formula, space group, case, theory, work function [eV], lab value
Sc2Ti3Sn3(10-10) surface, "P63/mcm, #193", -, r2SCAN meta-GGA, 3.70, -
Cs3KGe(100) surface, "I-43m, #217", -, r2SCAN meta-GGA, 2.04, -
Sr6CBi2(111) surface, "Fm-3m, #225", -, r2SCAN meta-GGA, 2.84, -
Mn2FeC, P21/c, (101) surface, r2SCAN meta-GGA, 4.17, -
YB2C2, I4/mcm, (112) surface, r2SCAN meta-GGA, 3.52, -
Hf6InSb(221) surface, "Pm-3, #200", -, r2SCAN meta-GGA, 3.72, -
TiNbN2(10-14) surface, "R-3m, #166", -, r2SCAN meta-GGA, 2.87, -
KHg2(112) surface, "Imma, #74", -, r2SCAN meta-GGA, 2.78, -
InNb2O6(001) surface, "P42/mnm, #136", -, r2SCAN meta-GGA, 4.22, -
NiRuAl2(101) surface, "P4/mmm, #123", NSP calculation, r2SCAN meta-GGA, 4.55, -
LiGa2(11-23) surface, "P6222, #180", -, r2SCAN meta-GGA, 3.55, -
V3N(101) surface, "C2221, #20", -, r2SCAN meta-GGA, 3.90, -
YMnCo4(11-20) surface, "P63mc, #186", -, r2SCAN meta-GGA, 3.52, -
theta-dinickel silicide(10-12) surface, -, NSP calculation, r2SCAN meta-GGA, 4.97, Ni2Si (Pnma): work function = 4.79 eV (polycrystal)
L12 TiNi3(211) surface, -, NSP calculation, r2SCAN meta-GGA, 4.46, -
ordered Hf0.5Ti0.5Nb(110) surface, "F-43m, #216", -, DFT (PBEsol), 4.40, -
YW2O6(210) surface, "Pmc21, #26", -, r2SCAN meta-GGA, 3.40, -
Sc2Cd2O, P-3m1, (0001) surface, r2SCAN+rVV10, 4.10, -
YRe2SiC(110) surface, "Cmcm, #63", -, r2SCAN meta-GGA, 3.56, -
Ca2Rh3In(01-12) surface, "R-3m, #166", -, r2SCAN meta-GGA, 3.51, -
Ta2VB2(100) surface, "P4/mbm, #127", -, r2SCAN meta-GGA, 3.98, -
Sn3SbAs2(110) surface, "I4/mmm, #139", -, r2SCAN+rVV10, 4.29, -
V2Ni2Ga2Ge7(010) surface, "Imm2, #44", NSP calculation, r2SCAN meta-GGA, 4.54, -
tetragonal Mo5Si3, I4/mcm, (101) surface, r2SCAN meta-GGA, 4.43, -
BaIr2B2, I4/mmm, (001) surface, r2SCAN meta-GGA, 2.16, -
Dy2PbN(10-12) surface, "P63/mmc, #194", -, r2SCAN meta-GGA, 3.13, -
dimagnesium plumbide(210) surface, "P42/mnm, #136", -, r2SCAN meta-GGA, 3.96, -
Li4ZnGa2(11-20) surface, "R3m, #160", -, r2SCAN meta-GGA, 3.86, -
Zr2NbAl(221) surface, "Cmcm, #63", -, r2SCAN meta-GGA, 4.05, -
Heusler Ru2TaAl(100) surface, -, -, r2SCAN meta-GGA, 3.48, -
Ti5NbTe2(112) surface, "P-4m2, #115", -, r2SCAN+rVV10, 3.56, -
Mg5Hg2Ga(101) surface, "I4/mcm, #140", -, r2SCAN meta-GGA, 3.81, -